Calculated properties

At the an independent-particle absorption spectrum (r2SCAN, shifted to HSE06's gap) level, Li$_{3}$AuS$_{2}$ (space group #132) (gap: HSE06, wavelength: 1550, thickness: 500) shows an Abbe coefficient of 14.6.
At the an independent-particle absorption spectrum (r2SCAN, shifted to G0W0's gap) level, LiBO$_{2}$ (space group #122) (gap: G0W0, wavelength: 589, thickness: 500) shows an Abbe coefficient of 131.8.
At the an independent-particle absorption spectrum (r2SCAN+D4, shifted to HSE06's gap) level, AuBr (space group #63) (gap: HSE06, wavelength: 589, thickness: 500) shows an Abbe coefficient of 15.1.
At the an independent-particle absorption spectrum (r2SCAN+rVV10, shifted to HSE06's gap) level, K$_{5}$As$_{2}$O$_{4}$(N$_{3}$)$_{3}$ (space group #1) (gap: HSE06, wavelength: 589, thickness: 500) shows an Abbe coefficient of 28.6.